PBEsol on HSE06 geometries predicts that N$_{\mathrm{O}}$-Si$_{\mathrm{In}}$ in c-In$_{2}$O$_{3}$ (charge +1, spin 1/2, on the In site with 6 O at a mean 2.19 Å, about C1 symmetry, nucleus: Si with 4 O at 1.68 to 1.69 Å, part of the defect, 2.82 Å from the atom with the most spin) (remark: this charge is never the stable one; the isotropic part lacks core polarization) has a ²⁹Si isotropic hyperfine coupling constant of 6.41 MHz and a ²⁹Si anisotropic hyperfine parameter b (with A∥ = a + 2b) of -0.41 MHz.